N3NiTi6 [P2_1/m, #11] by r2SCAN → Ni 3d partial density of states at the Fermi level per eV per Ni atom 0.63, Ti 3d partial density of states at the Fermi level per eV per Ti atom 0.66, N 2p partial density of states at the Fermi level per eV per N atom 0.043
Pd9TaZr2 [P4/mmm, #123] by r2SCAN → Zr 4d partial density of states at the Fermi level per eV per Zr atom 0.83, Ta 5d partial density of states at the Fermi level per eV per Ta atom 2.76, Pd 4d partial density of states at the Fermi level per eV per Pd atom 0.18
AuCu2Sn [Ama2, #40] by r2SCAN → Cu 3d partial density of states at the Fermi level per eV per Cu atom 0.086, Au 5d partial density of states at the Fermi level per eV per Au atom 0.076, Sn 5s partial density of states at the Fermi level per eV per Sn atom 0.064, Sn 5p partial density of states at the Fermi level per eV per Sn atom 0.44
NbWCr4 [F-43m] by r2SCAN → Nb 4d partial density of states at the Fermi level per eV per Nb atom 1.13, W 5d partial density of states at the Fermi level per eV per W atom 1.08, Cr 3d partial density of states at the Fermi level per eV per Cr atom 1.12
CuGa6La [P4/mmm, #123] by r2SCAN → La 5d partial density of states at the Fermi level per eV per La atom 0.22, La 4f partial density of states at the Fermi level per eV per La atom 0.13, Cu 3d partial density of states at the Fermi level per eV per Cu atom 0.033, Ga 4s partial density of states at the Fermi level per eV per Ga atom 0.043, Ga 4p partial density of states at the Fermi level per eV per Ga atom 0.13
Ag4AuBa2Zn3 [P-4m2, #115] by r2SCAN → Ba 5d partial density of states at the Fermi level per eV per Ba atom 0.72, Ag 4d partial density of states at the Fermi level per eV per Ag atom 0.034, Au 5d partial density of states at the Fermi level per eV per Au atom 0.055, Zn 3d partial density of states at the Fermi level per eV per Zn atom 0.004
NP2V4 [Pbam, #55] by r2SCAN → V 3d partial density of states at the Fermi level per eV per V atom 0.97, P 3p partial density of states at the Fermi level per eV per P atom 0.077, N 2p partial density of states at the Fermi level per eV per N atom 0.080
AlHfIrRh [F-43m, #216] by r2SCAN → Hf 5d partial density of states at the Fermi level per eV per Hf atom 0.37, Rh 4d partial density of states at the Fermi level per eV per Rh atom 1.08, Ir 5d partial density of states at the Fermi level per eV per Ir atom 0.61, Al 3p partial density of states at the Fermi level per eV per Al atom 0.28
Ga3La2MgRh4 [P-4m2, #115] by r2SCAN → La 5d partial density of states at the Fermi level per eV per La atom 0.54, La 4f partial density of states at the Fermi level per eV per La atom 0.060, Rh 4d partial density of states at the Fermi level per eV per Rh atom 0.31, Ga 4s partial density of states at the Fermi level per eV per Ga atom 0.055, Ga 4p partial density of states at the Fermi level per eV per Ga atom 0.39
Ba4O12Sc3U [Im-3m, #229] by r2SCAN → Ba 5d partial density of states at the Fermi level per eV per Ba atom 0.084, Sc 3d partial density of states at the Fermi level per eV per Sc atom 0.080, U 6d partial density of states at the Fermi level per eV per U atom 0.013, U 5f partial density of states at the Fermi level per eV per U atom 0.14, O 2p partial density of states at the Fermi level per eV per O atom 1.03
YMg3Ni [P21/m] by r2SCAN → Y 4d partial density of states at the Fermi level per eV per Y atom 0.70, Ni 3d partial density of states at the Fermi level per eV per Ni atom 0.28
Ti2Ta3B6 [Cmmm] by r2SCAN → Ti 3d partial density of states at the Fermi level per eV per Ti atom 0.40, Ta 5d partial density of states at the Fermi level per eV per Ta atom 0.29, B 2p partial density of states at the Fermi level per eV per B atom 0.041
AuCaSi [Pnma, #62] by r2SCAN → Ca 3d partial density of states at the Fermi level per eV per Ca atom 0.33, Au 5d partial density of states at the Fermi level per eV per Au atom 0.13, Si 3p partial density of states at the Fermi level per eV per Si atom 0.58
Ca3Cu2Zn2Bi4 [P-3m1] by r2SCAN+rVV10 → Ca 3d partial density of states at the Fermi level per eV per Ca atom 0.006, Cu 3d partial density of states at the Fermi level per eV per Cu atom 0.010, Zn 3d partial density of states at the Fermi level per eV per Zn atom 0.001, Bi 6s partial density of states at the Fermi level per eV per Bi atom 0.002, Bi 6p partial density of states at the Fermi level per eV per Bi atom 0.031
Ge4In4Sr3 [Immm, #71] by r2SCAN → Sr 4d partial density of states at the Fermi level per eV per Sr atom 0.20, In 5s partial density of states at the Fermi level per eV per In atom 0.13, In 5p partial density of states at the Fermi level per eV per In atom 0.22, Ge 4s partial density of states at the Fermi level per eV per Ge atom 0.082, Ge 4p partial density of states at the Fermi level per eV per Ge atom 0.20
Rh4Sb3Sr2Y [P-4m2, #115] by r2SCAN → Sr 4d partial density of states at the Fermi level per eV per Sr atom 0.33, Y 4d partial density of states at the Fermi level per eV per Y atom 0.40, Rh 4d partial density of states at the Fermi level per eV per Rh atom 0.53, Sb 5s partial density of states at the Fermi level per eV per Sb atom 0.023, Sb 5p partial density of states at the Fermi level per eV per Sb atom 0.36
B4CrV3 [Pmm2, #25] by r2SCAN → V 3d partial density of states at the Fermi level per eV per V atom 0.63, Cr 3d partial density of states at the Fermi level per eV per Cr atom 0.84, B 2p partial density of states at the Fermi level per eV per B atom 0.063
In3SY5 [P6_3/mcm, #193] by r2SCAN → Y 4d partial density of states at the Fermi level per eV per Y atom 0.78, In 5s partial density of states at the Fermi level per eV per In atom 0.017, In 5p partial density of states at the Fermi level per eV per In atom 0.50, S 3p partial density of states at the Fermi level per eV per S atom 0.083
AgAsRu [P4/nmm, #129] by r2SCAN → Ru 4d partial density of states at the Fermi level per eV per Ru atom 0.45, Ag 4d partial density of states at the Fermi level per eV per Ag atom 0.025, As 4s partial density of states at the Fermi level per eV per As atom 0.007, As 4p partial density of states at the Fermi level per eV per As atom 0.10
Ag2Bi2In [P2_1/m, #11] by r2SCAN+rVV10 → Ag 4d partial density of states at the Fermi level per eV per Ag atom 0.041, In 5s partial density of states at the Fermi level per eV per In atom 0.084, In 5p partial density of states at the Fermi level per eV per In atom 0.41, Bi 6s partial density of states at the Fermi level per eV per Bi atom 0.038, Bi 6p partial density of states at the Fermi level per eV per Bi atom 0.41
Mo2V3W3 [Immm, #71] by r2SCAN → V 3d partial density of states at the Fermi level per eV per V atom 0.52, W 5d partial density of states at the Fermi level per eV per W atom 0.34, Mo 4d partial density of states at the Fermi level per eV per Mo atom 0.32
Co3Ga2Ti [P4/mmm, #123] by r2SCAN → Ti 3d partial density of states at the Fermi level per eV per Ti atom 0.27, Co 3d partial density of states at the Fermi level per eV per Co atom 0.33, Ga 4s partial density of states at the Fermi level per eV per Ga atom 0.023, Ga 4p partial density of states at the Fermi level per eV per Ga atom 0.13
MnMo4Nb5 [P4/mmm, #123] by r2SCAN → Nb 4d partial density of states at the Fermi level per eV per Nb atom 0.48, Mo 4d partial density of states at the Fermi level per eV per Mo atom 0.57, Mn 3d partial density of states at the Fermi level per eV per Mn atom 0.78
AlIrPdTi [F-43m, #216] by r2SCAN → Ti 3d partial density of states at the Fermi level per eV per Ti atom 0.97, Ir 5d partial density of states at the Fermi level per eV per Ir atom 0.42, Pd 4d partial density of states at the Fermi level per eV per Pd atom 0.42, Al 3p partial density of states at the Fermi level per eV per Al atom 0.32
FePt6Y [P4/mmm, #123] by r2SCAN → Y 4d partial density of states at the Fermi level per eV per Y atom 0.21, Fe 3d partial density of states at the Fermi level per eV per Fe atom 0.25, Pt 5d partial density of states at the Fermi level per eV per Pt atom 0.65
Cu2IrSc8 [C2/m, #12] by r2SCAN → Sc 3d partial density of states at the Fermi level per eV per Sc atom 0.43, Ir 5d partial density of states at the Fermi level per eV per Ir atom 0.11, Cu 3d partial density of states at the Fermi level per eV per Cu atom 0.046
LaO4Pd3 [Pm-3n, #223] by r2SCAN → La 5d partial density of states at the Fermi level per eV per La atom 0.026, La 4f partial density of states at the Fermi level per eV per La atom 0.042, Pd 4d partial density of states at the Fermi level per eV per Pd atom 0.62, O 2p partial density of states at the Fermi level per eV per O atom 0.19
BrI5In5 [C2/m, #12] by r2SCAN+rVV10 → In 5s partial density of states at the Fermi level per eV per In atom 0.26, In 5p partial density of states at the Fermi level per eV per In atom 0.050, I 5p partial density of states at the Fermi level per eV per I atom 0.23, Br 4p partial density of states at the Fermi level per eV per Br atom 0.11
CSbSc4Sn [Cmcm, #63] by r2SCAN → Sc 3d partial density of states at the Fermi level per eV per Sc atom 1.13, Sn 5s partial density of states at the Fermi level per eV per Sn atom 0.007, Sn 5p partial density of states at the Fermi level per eV per Sn atom 0.088, C 2p partial density of states at the Fermi level per eV per C atom 0.041, Sb 5s partial density of states at the Fermi level per eV per Sb atom 0.006, Sb 5p partial density of states at the Fermi level per eV per Sb atom 0.051
Cu2LaZn10 [Fmmm, #69] by r2SCAN → La 5d partial density of states at the Fermi level per eV per La atom 0.87, La 4f partial density of states at the Fermi level per eV per La atom 0.080, Cu 3d partial density of states at the Fermi level per eV per Cu atom 0.093, Zn 3d partial density of states at the Fermi level per eV per Zn atom 0.007
CuPdPtSb [F-43m, #216] by r2SCAN → Pd 4d partial density of states at the Fermi level per eV per Pd atom 0.28, Pt 5d partial density of states at the Fermi level per eV per Pt atom 0.37, Cu 3d partial density of states at the Fermi level per eV per Cu atom 0.13, Sb 5s partial density of states at the Fermi level per eV per Sb atom 0.13, Sb 5p partial density of states at the Fermi level per eV per Sb atom 0.42
Sc5Mg2Co2 [Cmce] by r2SCAN → Sc 3d partial density of states at the Fermi level per eV per Sc atom 0.80, Co 3d partial density of states at the Fermi level per eV per Co atom 0.52